Computed values

MoCoNi2, (001) film, t_film ≈ 8 Å, surface ∥ parent {0001}_hex, Ir replacing the outermost Co by BEEF-vdW → electron work function 5.41 eV